Simulation summary

compound & symmetry & theory & Δn & refr. index \\
\hline
wurtzite Ge$_{0.5}$Si$_{0.5}$ & P6$_3$mc & HSE06+D3, of the electrons alone, at long wavelengths & 0.129 & 3.442 \\
cubic CsPbCl3 & Pm-3m & r2SCAN, of the electrons alone & 0.000 & 1.903 \\
FrLaO$_2$ & P4/nmm & HSE06, of the electrons alone, at long wavelengths & 0.100 & 1.834 \\
LiBiCl$_4$ & P-1 & r2SCAN, of the electrons alone, at long wavelengths & 0.193 & 2.000 \\